With PBEsol, we obtain for Ga(Cd) (next to 1 Se and 3 Te) in ordered Cd₀.₇₅Zn₀.₂₅Se₀.₂₅Te₀.₇₅ (Pmm2) (substitution level 1/12) (remark: doubtful) an energy of substitution of 0.81 eV. With r²SCAN, we obtain for neutral Bᵢ in Co₃Pd (P4/mmm) (32-atom host supercell) an electronic density of states near the Fermi level (within about 0.4 eV) of 0.844 states/eV per atom, a spin polarisation near the Fermi level of -68.39 % and a maximum local spin moment of 2.087 μB. With r²SCAN, we obtain for Sr₃AuIn₃Ge₂(10-10) surface (P-62m) (19.6 Å thin film) an E_vac − E_F of 2.79 eV. With HISS+SOC, we obtain for a (11-20) film of ordered Ga₀.₂₅Al₀.₇₅P₀.₇₅As₀.₂₅ (~10 Å thick, indexed on the ordered crystal's axes) a VBM depth below vacuum of 6.30 eV.